Computed values

Q: What does rev-vdW-DF2 with HSE06 band edges give for the Nb(Pb) defect in B1 PbS (with the pure elements as reservoirs) (remark: not checked against measurements)?
A: The formation energy with Fermi level in mid gap is -0.49 eV and the most stable charge with Fermi level in mid gap is 3 e.

Task: estimate the HSE06 hybrid DFT result for a vanadium dopant on an aluminum site in ordered In0.75Al0.25As [P-43m] (an ordered alloy, with the pure elements as reservoirs) (remark: a hybrid suits this metal reservoir poorly; not checked against measurements).
Answer: formation energy with Fermi level in mid gap 0.45 eV, most stable charge with Fermi level in mid gap 0.00 e and formation energy with Fermi level at valence band top (charge 0) 0.45 eV

Q: What does HSE06 hybrid DFT give for the Ir(Ga) defect in ordered Ga0.75Al0.25P [P-43m] (an ordered alloy, with the pure elements as reservoirs) (remark: a lower state may be missing; a hybrid suits this metal reservoir poorly; not checked against measurements)?
A: The formation energy with Fermi level in mid gap is 1.94 eV, the most stable charge with Fermi level in mid gap is 0.00 e, the formation energy with Fermi level at valence band top (charge +1) is 1.26 eV and the formation energy with Fermi level at valence band top (charge 0) is 1.94 eV.

Task: estimate the r²SCAN with HSE06 band edges result for the In(Zn) defect in ordered ZnSe0.25S0.75 [P-43m] (an ordered alloy, with the pure elements as reservoirs) (remark: not checked against measurements).
Answer: formation energy with Fermi level in mid gap 0.64 eV and most stable charge with Fermi level in mid gap 1 e

Task: estimate the HSE06 hybrid DFT result for the Y(Cd) defect in zinc-blende CdTe [F-43m] (with the pure elements as reservoirs) (remark: a hybrid suits this metal reservoir poorly; not checked against measurements).
Answer: formation energy with Fermi level in mid gap -1.79 eV, most stable charge with Fermi level in mid gap 1 e and formation energy with Fermi level at valence band top (charge +1) -2.58 eV

Q: What does rev-vdW-DF2 with HSE06 band edges give for the Ti(i) defect in ordered In0.25Al0.75P [P-43m] (an ordered alloy, with the pure elements as reservoirs) (remark: a lower state may be missing; not checked against measurements)?
A: The formation energy with Fermi level in mid gap is 1.67 eV and the most stable charge with Fermi level in mid gap is 1 e.

Q: What does HSE06 hybrid DFT give for the W(i) defect in molybdite (MoO3) (with the pure elements as reservoirs) (remark: a lower state may be missing; a hybrid suits this metal reservoir poorly; not checked against measurements)?
A: The formation energy with Fermi level in mid gap is -3.66 eV, the most stable charge with Fermi level in mid gap is 5 e, the formation energy with Fermi level at valence band top (charge +5) is -12.46 eV, the formation energy with Fermi level at valence band top (charge +3) is -8.80 eV, the formation energy with Fermi level at valence band top (charge +2) is -6.28 eV and the formation energy with Fermi level at valence band top (charge +1) is -3.57 eV.

Q: What does HSE06 hybrid DFT give for the Co(Al) defect in ordered AlSb0.75As0.25 [P-43m] (an ordered alloy, with the pure elements as reservoirs) (remark: a hybrid suits this metal reservoir poorly; not checked against measurements)?
A: The formation energy with Fermi level in mid gap is 0.88 eV, the most stable charge with Fermi level in mid gap is -1 e and the formation energy with Fermi level at valence band top (charge -1) is 1.59 eV.

Q: What does r²SCAN+rVV10 with HSE06 band edges give for the B(Sb) defect in ordered AlSb0.5As0.5 [P-4m2] (an ordered alloy, with the pure elements as reservoirs) (remark: not checked against measurements)?
A: The formation energy with Fermi level in mid gap is 2.54 eV and the most stable charge with Fermi level in mid gap is -2 e.

Q: What does rev-vdW-DF2 with HSE06 band edges give for interstitial Na in cubic La2O3 [Ia-3] (with the pure elements as reservoirs) (remark: a lower state may be missing; not checked against measurements)?
A: The formation energy with Fermi level in mid gap is 0.16 eV and the most stable charge with Fermi level in mid gap is 1 e.

Q: What does HSE06 hybrid DFT give for the Li(Ga) defect in ordered Ga0.125Al0.875N [Cm] (an ordered alloy, with the pure elements as reservoirs) (remark: not checked against measurements)?
A: The formation energy with Fermi level in mid gap is 2.22 eV, the most stable charge with Fermi level in mid gap is -2 e, the formation energy with Fermi level at valence band top (charge +3) is 4.18 eV, the formation energy with Fermi level at valence band top (charge +1) is 4.21 eV, the formation energy with Fermi level at valence band top (charge 0) is 4.64 eV and the formation energy with Fermi level at valence band top (charge -1) is 5.67 eV.

Task: estimate the r²SCAN with HSE06 band edges result for interstitial Au in zinc-blende BP [F-43m] (with the pure elements as reservoirs) (remark: a lower state may be missing; not checked against measurements).
Answer: formation energy with Fermi level in mid gap 8.83 eV and most stable charge with Fermi level in mid gap 1 e

Task: estimate the HSE06 hybrid DFT result for the Sc(Zn) defect in ordered Mg0.125Zn0.875Se [F-43m] (an ordered alloy, on the 4b site with 4 Se neighbours at a mean 2.47 Å, with the pure elements as reservoirs) (remark: a hybrid suits this metal reservoir poorly; not checked against measurements).
Answer: formation energy with Fermi level in mid gap -1.75 eV, most stable charge with Fermi level in mid gap 1 e and formation energy with Fermi level at valence band top (charge +1) -3.00 eV

Q: What does rev-vdW-DF2 with HSE06 band edges give for the Bi(Zn) defect in zinc-blende ZnSe (with the pure elements as reservoirs) (remark: not converged with the cell's size; not checked against measurements)?
A: The formation energy with Fermi level in mid gap is 2.09 eV and the most stable charge with Fermi level in mid gap is 1 e.

Q: What does HSE06 hybrid DFT give for the I(P) defect in ordered In0.5Al0.5P [P-4m2] (with the pure elements as reservoirs) (remark: not checked against measurements)?
A: The formation energy with Fermi level in mid gap is 1.80 eV, the most stable charge with Fermi level in mid gap is 2 e, the formation energy with Fermi level at valence band top (charge +2) is -0.46 eV and the formation energy with Fermi level at valence band top (charge 0) is 3.16 eV.

Q: What does r²SCAN with HSE06 band edges give for the W(Ge) defect in rutile GeO2 [P42/mnm] (with the pure elements as reservoirs) (remark: not checked against measurements)?
A: The formation energy with Fermi level in mid gap is -1.12 eV and the most stable charge with Fermi level in mid gap is 1 e.